monoclinic ZrO<sub>2</sub> in P2<sub>1</sub>/c, Ti<sub>Zr</sub>–v<sub>O</sub> center, charge -1, spin 1/2, on the O site with 3 Zr at a mean 2.09 Å, about C1 symmetry, nucleus: Zr with 6 O at 2.04 to 2.29 Å, 3.36 Å from the atom with the most spin; HSE06 (remark: hardly checked against measurements for such a metal; the isotropic part is numerically unsure by about 3 MHz; the isotropic part lacks core polarization); principal ⁹¹Zr hyperfine value (smallest in size) 11.5 MHz; principal ⁹¹Zr hyperfine value (middle in size) 16.2 MHz; principal ⁹¹Zr hyperfine value (largest in size) 20.6 MHz